Compound & Space group & System & Functional & Remark & Result \\
\hline
chalcopyrite CuAlS$_{2}$ & I-42d & temperature: 300 & Boltzmann equation in r2SCAN & - & directionally averaged lattice contribution to the thermal conductivity at room temperature (DFT, r2SCAN) 7 W m-1 K-1; r2SCAN BTE phonon thermal conductivity κ$_{ph}$ in the direction of poorest heat conduction at room temperature 6.90 W m-1 K-1; ratio of κ$_{L}$ in the most conductive direction to that in the least conductive at room temperature (Boltzmann transport, r²SCAN) 1.03; mean relative spectral width of the phonon modes at room temperature from Boltzmann transport theory at the r²SCAN level 2.39 %; coherence fraction κ$_{C}$/(κ$_{P}$ + κ$_{C}$) at room temperature from r2SCAN BTE calculations 1.81 % \\
Hf$_{2}$IrCuSn$_{2}$ & P-4m2 & temperature: 300 & Boltzmann equation in r2SCAN & - & directionally averaged lattice contribution to the thermal conductivity at room temperature (DFT, r2SCAN) 11.1 W m-1 K-1; r2SCAN BTE phonon thermal conductivity κ$_{ph}$ in the direction of poorest heat conduction at room temperature 9.54 W m-1 K-1; ratio of κ$_{L}$ in the most conductive direction to that in the least conductive at room temperature (Boltzmann transport, r²SCAN) 1.24; mean relative spectral width of the phonon modes at room temperature from Boltzmann transport theory at the r²SCAN level 0.54 %; coherence fraction κ$_{C}$/(κ$_{P}$ + κ$_{C}$) at room temperature from r2SCAN BTE calculations 0.59 % \\
Cs$_{2}$Nd$_{2}$(SeO$_{3}$)(TeO$_{3}$)I$_{4}$ & Pm & temperature: 300 & Boltzmann equation in r2SCAN & - & directionally averaged lattice contribution to the thermal conductivity at room temperature (DFT, r2SCAN) 0.37 W m-1 K-1; r2SCAN BTE phonon thermal conductivity κ$_{ph}$ in the direction of poorest heat conduction at room temperature 0.22 W m-1 K-1; ratio of κ$_{L}$ in the most conductive direction to that in the least conductive at room temperature (Boltzmann transport, r²SCAN) 2.10; mean relative spectral width of the phonon modes at room temperature from Boltzmann transport theory at the r²SCAN level 7.00 %; coherence fraction κ$_{C}$/(κ$_{P}$ + κ$_{C}$) at room temperature from r2SCAN BTE calculations 34.00 % \\
AlAsO4 & Cmmm & temperature: 300 & Boltzmann equation in r2SCAN & - & directionally averaged lattice contribution to the thermal conductivity at room temperature (DFT, r2SCAN) 49.0 W m-1 K-1; r2SCAN BTE phonon thermal conductivity κ$_{ph}$ in the direction of poorest heat conduction at room temperature 25.72 W m-1 K-1; ratio of κ$_{L}$ in the most conductive direction to that in the least conductive at room temperature (Boltzmann transport, r²SCAN) 2.69; mean relative spectral width of the phonon modes at room temperature from Boltzmann transport theory at the r²SCAN level 0.78 %; coherence fraction κ$_{C}$/(κ$_{P}$ + κ$_{C}$) at room temperature from r2SCAN BTE calculations 0.70 % \\
CuBe3BS5 & C2221 & temperature: 300 & Boltzmann equation in r2SCAN & - & directionally averaged lattice contribution to the thermal conductivity at room temperature (DFT, r2SCAN) 18.7 W m-1 K-1; r2SCAN BTE phonon thermal conductivity κ$_{ph}$ in the direction of poorest heat conduction at room temperature 15.29 W m-1 K-1; ratio of κ$_{L}$ in the most conductive direction to that in the least conductive at room temperature (Boltzmann transport, r²SCAN) 1.36; mean relative spectral width of the phonon modes at room temperature from Boltzmann transport theory at the r²SCAN level 0.70 %; coherence fraction κ$_{C}$/(κ$_{P}$ + κ$_{C}$) at room temperature from r2SCAN BTE calculations 1.92 % \\
Ac$_{2}$O$_{3}$ & P-3m1 & temperature: 300 & Boltzmann equation in r2SCAN & - & directionally averaged lattice contribution to the thermal conductivity at room temperature (DFT, r2SCAN) 3.65 W m-1 K-1; r2SCAN BTE phonon thermal conductivity κ$_{ph}$ in the direction of poorest heat conduction at room temperature 3.37 W m-1 K-1; ratio of κ$_{L}$ in the most conductive direction to that in the least conductive at room temperature (Boltzmann transport, r²SCAN) 1.12; mean relative spectral width of the phonon modes at room temperature from Boltzmann transport theory at the r²SCAN level 3.45 %; coherence fraction κ$_{C}$/(κ$_{P}$ + κ$_{C}$) at room temperature from r2SCAN BTE calculations 5.14 % \\
Sr2EuMgSi2O8 & P2/c & temperature: 300 & Boltzmann equation in r2SCAN & without scattering by spins & directionally averaged lattice contribution to the thermal conductivity at room temperature (DFT, r2SCAN) 1.44 W m-1 K-1; r2SCAN BTE phonon thermal conductivity κ$_{ph}$ in the direction of poorest heat conduction at room temperature 1.38 W m-1 K-1; ratio of κ$_{L}$ in the most conductive direction to that in the least conductive at room temperature (Boltzmann transport, r²SCAN) 1.08 \\
ZnInAl$_{2}$As$_{3}$Se & Pmm2 & temperature: 300 & Boltzmann equation in r2SCAN & - & directionally averaged lattice contribution to the thermal conductivity at room temperature (DFT, r2SCAN) 14.2 W m-1 K-1; r2SCAN BTE phonon thermal conductivity κ$_{ph}$ in the direction of poorest heat conduction at room temperature 12.28 W m-1 K-1; ratio of κ$_{L}$ in the most conductive direction to that in the least conductive at room temperature (Boltzmann transport, r²SCAN) 1.24; mean relative spectral width of the phonon modes at room temperature from Boltzmann transport theory at the r²SCAN level 0.90 %; coherence fraction κ$_{C}$/(κ$_{P}$ + κ$_{C}$) at room temperature from r2SCAN BTE calculations 0.48 % \\
GeSi$_{4}$C$_{5}$ & I-4 & temperature: 300 & Boltzmann equation in r2SCAN & - & directionally averaged lattice contribution to the thermal conductivity at room temperature (DFT, r2SCAN) 162.7 W m-1 K-1; r2SCAN BTE phonon thermal conductivity κ$_{ph}$ in the direction of poorest heat conduction at room temperature 155.55 W m-1 K-1; ratio of κ$_{L}$ in the most conductive direction to that in the least conductive at room temperature (Boltzmann transport, r²SCAN) 1.07; mean relative spectral width of the phonon modes at room temperature from Boltzmann transport theory at the r²SCAN level 0.17 %; coherence fraction κ$_{C}$/(κ$_{P}$ + κ$_{C}$) at room temperature from r2SCAN BTE calculations 0.08 % \\
CaDyLuTa2WN6 & C2221 & temperature: 300 & Boltzmann equation in r2SCAN & - & directionally averaged lattice contribution to the thermal conductivity at room temperature (DFT, r2SCAN) 25.8 W m-1 K-1; r2SCAN BTE phonon thermal conductivity κ$_{ph}$ in the direction of poorest heat conduction at room temperature 20.92 W m-1 K-1; ratio of κ$_{L}$ in the most conductive direction to that in the least conductive at room temperature (Boltzmann transport, r²SCAN) 1.37; mean relative spectral width of the phonon modes at room temperature from Boltzmann transport theory at the r²SCAN level 0.38 %; coherence fraction κ$_{C}$/(κ$_{P}$ + κ$_{C}$) at room temperature from r2SCAN BTE calculations 0.74 % \\
VO & Pmmn & temperature: 300 & Boltzmann equation in r2SCAN & without scattering by spins & directionally averaged lattice contribution to the thermal conductivity at room temperature (DFT, r2SCAN) 48.1 W m-1 K-1; r2SCAN BTE phonon thermal conductivity κ$_{ph}$ in the direction of poorest heat conduction at room temperature 37.48 W m-1 K-1; ratio of κ$_{L}$ in the most conductive direction to that in the least conductive at room temperature (Boltzmann transport, r²SCAN) 1.54 \\
LiLuPt$_{3}$Be$_{13}$ & P3m1 & temperature: 300 & Boltzmann equation in r2SCAN & - & directionally averaged lattice contribution to the thermal conductivity at room temperature (DFT, r2SCAN) 5.78 W m-1 K-1; r2SCAN BTE phonon thermal conductivity κ$_{ph}$ in the direction of poorest heat conduction at room temperature 4.13 W m-1 K-1; ratio of κ$_{L}$ in the most conductive direction to that in the least conductive at room temperature (Boltzmann transport, r²SCAN) 1.60; r2SCAN average phonon linewidth-to-frequency ratio at room temperature 1.2 %; coherence fraction κ$_{C}$/(κ$_{P}$ + κ$_{C}$) at room temperature from r2SCAN BTE calculations 5.36 % \\
MnGe$_{3}$O$_{8}$ & Cmmm & temperature: 300 & Boltzmann equation in r2SCAN & without scattering by spins & directionally averaged lattice contribution to the thermal conductivity at room temperature (DFT, r2SCAN) 40.1 W m-1 K-1; r2SCAN BTE phonon thermal conductivity κ$_{ph}$ in the direction of poorest heat conduction at room temperature 32.31 W m-1 K-1; ratio of κ$_{L}$ in the most conductive direction to that in the least conductive at room temperature (Boltzmann transport, r²SCAN) 1.61 \\
Be$_{2}$PN$_{3}$ & Cmc2$_{1}$ & temperature: 300 & Boltzmann equation in r2SCAN & - & directionally averaged lattice contribution to the thermal conductivity at room temperature (DFT, r2SCAN) 113.1 W m-1 K-1; r2SCAN BTE phonon thermal conductivity κ$_{ph}$ in the direction of poorest heat conduction at room temperature 94.04 W m-1 K-1; ratio of κ$_{L}$ in the most conductive direction to that in the least conductive at room temperature (Boltzmann transport, r²SCAN) 1.43; mean relative spectral width of the phonon modes at room temperature from Boltzmann transport theory at the r²SCAN level 0.20 %; coherence fraction κ$_{C}$/(κ$_{P}$ + κ$_{C}$) at room temperature from r2SCAN BTE calculations 0.19 % \\
MgCN$_{2}$ & R-3m & temperature: 300 & Boltzmann equation in r2SCAN & - & directionally averaged lattice contribution to the thermal conductivity at room temperature (DFT, r2SCAN) 24.9 W m-1 K-1; r2SCAN BTE phonon thermal conductivity κ$_{ph}$ in the direction of poorest heat conduction at room temperature 23.08 W m-1 K-1; ratio of κ$_{L}$ in the most conductive direction to that in the least conductive at room temperature (Boltzmann transport, r²SCAN) 1.23; mean relative spectral width of the phonon modes at room temperature from Boltzmann transport theory at the r²SCAN level 1.28 %; coherence fraction κ$_{C}$/(κ$_{P}$ + κ$_{C}$) at room temperature from r2SCAN BTE calculations 1.05 % \\
Fe$_{2}$Ga$_{3}$N$_{5}$ & Cmc2$_{1}$ & temperature: 300 & Boltzmann equation in r2SCAN & without scattering by spins & directionally averaged lattice contribution to the thermal conductivity at room temperature (DFT, r2SCAN) 84.8 W m-1 K-1; r2SCAN BTE phonon thermal conductivity κ$_{ph}$ in the direction of poorest heat conduction at room temperature 57.20 W m-1 K-1; ratio of κ$_{L}$ in the most conductive direction to that in the least conductive at room temperature (Boltzmann transport, r²SCAN) 1.73 \\
TiTaRu$_{4}$GaGe & P4/mmm & temperature: 300 & Boltzmann equation in r2SCAN & without scattering by electrons & directionally averaged lattice contribution to the thermal conductivity at room temperature (DFT, r2SCAN) 17.5 W m-1 K-1; r2SCAN BTE phonon thermal conductivity κ$_{ph}$ in the direction of poorest heat conduction at room temperature 16.14 W m-1 K-1; ratio of κ$_{L}$ in the most conductive direction to that in the least conductive at room temperature (Boltzmann transport, r²SCAN) 1.12 \\
Mg$_{2}$WMoN$_{4}$ & P-6m2 & temperature: 300 & Boltzmann equation in r2SCAN & - & directionally averaged lattice contribution to the thermal conductivity at room temperature (DFT, r2SCAN) 56.3 W m-1 K-1; r2SCAN BTE phonon thermal conductivity κ$_{ph}$ in the direction of poorest heat conduction at room temperature 15.98 W m-1 K-1; ratio of κ$_{L}$ in the most conductive direction to that in the least conductive at room temperature (Boltzmann transport, r²SCAN) 4.79; mean relative spectral width of the phonon modes at room temperature from Boltzmann transport theory at the r²SCAN level 0.43 %; coherence fraction κ$_{C}$/(κ$_{P}$ + κ$_{C}$) at room temperature from r2SCAN BTE calculations 0.21 % \\
Cs6Rb2HfSnO8 & P21 & temperature: 300 & Boltzmann equation in r2SCAN & - & directionally averaged lattice contribution to the thermal conductivity at room temperature (DFT, r2SCAN) 0.54 W m-1 K-1; r2SCAN BTE phonon thermal conductivity κ$_{ph}$ in the direction of poorest heat conduction at room temperature 0.52 W m-1 K-1; ratio of κ$_{L}$ in the most conductive direction to that in the least conductive at room temperature (Boltzmann transport, r²SCAN) 1.11; mean relative spectral width of the phonon modes at room temperature from Boltzmann transport theory at the r²SCAN level 7.90 %; coherence fraction κ$_{C}$/(κ$_{P}$ + κ$_{C}$) at room temperature from r2SCAN BTE calculations 51.00 % \\
GaRh$_{3}$O$_{6}$ & R3 & temperature: 300 & Boltzmann equation in r2SCAN & - & directionally averaged lattice contribution to the thermal conductivity at room temperature (DFT, r2SCAN) 30.8 W m-1 K-1; r2SCAN BTE phonon thermal conductivity κ$_{ph}$ in the direction of poorest heat conduction at room temperature 29.47 W m-1 K-1; ratio of κ$_{L}$ in the most conductive direction to that in the least conductive at room temperature (Boltzmann transport, r²SCAN) 1.07; mean relative spectral width of the phonon modes at room temperature from Boltzmann transport theory at the r²SCAN level 0.70 %; coherence fraction κ$_{C}$/(κ$_{P}$ + κ$_{C}$) at room temperature from r2SCAN BTE calculations 1.00 % \\
Mg$_{2}$Ta$_{2}$V$_{2}$O$_{9}$ & P-3c1 & temperature: 300 & Boltzmann equation in r2SCAN & without scattering by spins & directionally averaged lattice contribution to the thermal conductivity at room temperature (DFT, r2SCAN) 7.2 W m-1 K-1; r2SCAN BTE phonon thermal conductivity κ$_{ph}$ in the direction of poorest heat conduction at room temperature 7.19 W m-1 K-1; ratio of κ$_{L}$ in the most conductive direction to that in the least conductive at room temperature (Boltzmann transport, r²SCAN) 1.02 \\
TmBO$_{3}$ & C2/c & temperature: 300 & Boltzmann equation in r2SCAN & - & directionally averaged lattice contribution to the thermal conductivity at room temperature (DFT, r2SCAN) 5.25 W m-1 K-1; r2SCAN BTE phonon thermal conductivity κ$_{ph}$ in the direction of poorest heat conduction at room temperature 4.63 W m-1 K-1; ratio of κ$_{L}$ in the most conductive direction to that in the least conductive at room temperature (Boltzmann transport, r²SCAN) 1.37; r2SCAN average phonon linewidth-to-frequency ratio at room temperature 2.3 %; coherence fraction κ$_{C}$/(κ$_{P}$ + κ$_{C}$) at room temperature from r2SCAN BTE calculations 8.34 % \\
CdSc$_{2}$O$_{4}$ & Fd-3m & temperature: 300 & Boltzmann equation in r2SCAN & - & directionally averaged lattice contribution to the thermal conductivity at room temperature (DFT, r2SCAN) 13.6 W m-1 K-1; r2SCAN BTE phonon thermal conductivity κ$_{ph}$ in the direction of poorest heat conduction at room temperature 13.61 W m-1 K-1; ratio of κ$_{L}$ in the most conductive direction to that in the least conductive at room temperature (Boltzmann transport, r²SCAN) 1.00; mean relative spectral width of the phonon modes at room temperature from Boltzmann transport theory at the r²SCAN level 1.52 %; coherence fraction κ$_{C}$/(κ$_{P}$ + κ$_{C}$) at room temperature from r2SCAN BTE calculations 5.17 % \\
K$_{6}$Mg$_{3}$As$_{4}$S$_{13}$ & R3c & temperature: 300 & Boltzmann equation in r2SCAN & - & directionally averaged lattice contribution to the thermal conductivity at room temperature (DFT, r2SCAN) 0.45 W m-1 K-1; r2SCAN BTE phonon thermal conductivity κ$_{ph}$ in the direction of poorest heat conduction at room temperature 0.43 W m-1 K-1; ratio of κ$_{L}$ in the most conductive direction to that in the least conductive at room temperature (Boltzmann transport, r²SCAN) 1.14; mean relative spectral width of the phonon modes at room temperature from Boltzmann transport theory at the r²SCAN level 4.90 %; coherence fraction κ$_{C}$/(κ$_{P}$ + κ$_{C}$) at room temperature from r2SCAN BTE calculations 48.45 % \\